| compound | space group | system | functional | result |
|---|---|---|---|---|
| BiO2 | C2/c | at 600 K | r2SCAN | phonon thermal conductivity along the a axis 2.6 W/m-K; κL,b 2.1 W/m-K; c-axis lattice thermal conductivity 2.8 W/m-K |
| CrTeS | P3m1 | at 300 K | r2SCAN+rVV10 | force from third-order IFCs as % of that from second-order IFCs at classical thermal displacements 19; four-phonon scattering as a percentage of all scattering of heat-carrying phonons 6; percentage of κ_lat carried by phonon coherences 1 |